Formula & Space group & Functional & Average distance from the Si site to the atoms in its nearest-neighbour shell [Å] \\
\hline
Si8H19AlCl2N2 & P21 & HSE06+D3 & 1.606 \\